{"compound": "rutile HfO2", "space_group": "P42/mnm", "method": "PBEsol", "compression modulus [GPa]": 231, "observed": "HfO2 (PbCl2 type, Pnma): bulk modulus 340 GPa"}